GAM gives the (100) Pb5SSe2Te2 surface (space group I4mm) (9.3 Å film) (remark: doubtful: it includes the strain energy of another functional's geometry) a surface energy of 0.14 J/m².